First-principles data

V2Mg3O8 (space group Cmce), +1.5% biaxial strain in the (100) plane, other dimensions held by r²SCAN+rVV10 → E_strain 4.581 meV atom⁻¹, mean in-plane normal stress in the tension-positive convention 4.372 GPa
ordered PbSe0.5Te0.5 (space group Pmm2), +2.4% uniaxial strain along [010], other dimensions held by r²SCAN → E_strain 5.926 meV atom⁻¹, uniaxial stress σ (positive in tension) 2.286 GPa